With HSE06, we obtain for CsScSe2 (space group P63/mmc) a net spin moment of 0.0 μ_B/atom.

With r2SCAN, we obtain for Lu2TiTa2Si4 (space group Pnma) an atomic volume of 17 Å3/atom.

With r²SCAN+rVV10, we obtain for Mg2HgTe3 (space group Cmc21) an atomic volume of 34 Å3/atom.

Calculations on defect chalcopyrite CdGa2Se4 (space group I-4) with r²SCAN+rVV10 yield a shear modulus of elasticity of 21 GPa and a Young's modulus E of 55 GPa.

With r²SCAN+rVV10, we obtain for PtPb2Bi2 (space group P4bm) a B0 of 60 GPa.

With r2SCAN, we obtain for the (100) surface of Zr3N4 (space group Fd-3m) a VBM depth below vacuum of 4.7 eV.

Calculations on Lu2SeS2 (space group P3121) with r²SCAN+rVV10 yield a density of 6.69 g/cm^3, a decomposition energy (negative if stable) of 30 meV per atom and an atomization energy per atom of 5.83 eV/atom.

Calculations on Sr2MnFe3As4 (space group P42/mcm) with r2SCAN yield a decomposition energy (negative if stable) of 33 meV per atom and a density of states at the Fermi level of 0.10 per eV per atom.

Calculations on a (103) slab of Ir2ZnB2 (space group I4/mmm) with r2SCAN (remark: on (103), C next to B and Ir, H to Ir) yield a DFT-r2SCAN energy of side-by-side CH4 dissociation products of -0.06 eV.

Calculations on the (110) surface of CsBiO(SO4) (space group P-1) with r2SCAN yield an E_surf of 0.2 J/m^2.

Calculations on CsThCo4Ge4 (space group P4/mmm) with r2SCAN yield a computed Eg of 0.0 eV.

Calculations on Ca3MgSnTe5 (space group P3m1) with r²SCAN+rVV10 yield a density of 4.85 g/cm^3, a decomposition energy (negative if stable) of 30 meV per atom and an atomization energy per atom of 3.83 eV/atom.